formula & space group & functional & remark & conduction-band effective mass [m_0] \\
\hline
rubidium silver thallium iodide (Rb$_2$AgTlI$_4$) & P2/m & r2SCAN+rVV10+SOC & - & 0.38 \\
Ag$_2$AlBSe$_4$ & I$\bar{4}$ & PBEsol & - & 0.13 \\
Cd$_2$Mg$_4$S$_5$Se & R3m & r2SCAN & - & 0.25 \\
GaSc3Se3Te3 & Pm & r2SCAN+rVV10 & - & 0.59 \\
InAl$_3$SbAs$_3$ & P3m1 & HLE17 & - & 0.09 \\
Bi$_3$SbNb$_4$O$_{16}$ & P1 & PBEsol & doubtful: the cell isn't fully relaxed & 1.03 \\
AgBSeS & Cc & r2SCAN & - & 0.77 \\
lithium strontium arsenide (Li$_4$SrAs$_2$) & R$\bar{3}$m & HSE06 & - & 0.38 \\
ZnCd$_2$C$_3$N$_6$ & C2/m & PBEsol & doubtful & 0.71 \\
Cs2Pb2I3Cl2Br & Amm2 & PBEsol & - & 0.18 \\
ordered BCl$_{1.5}$I$_{1.5}$ & Pm & r2SCAN+D3(BJ) & - & 2.91 \\
lithium aluminum iridium oxide (Li$_2$AlIrO$_4$) & P2/m & PBEsol & - & 0.98 \\
barium mercury selenide (BaHgSe$_2$) & Amm2 & PBEsol & - & 0.40 \\
LiInS$_2$ (lithium indium disulfide) & R$\bar{3}$m & TM & - & 0.47 \\
ordered Mg$_{0.8}$Hg$_{0.2}$O & I4/m & LDA & - & 0.29 \\
lead tin telluride (Pb$_3$SnTe$_4$) & R$\bar{3}$m & BEEF-vdW & doubtful & 0.14 \\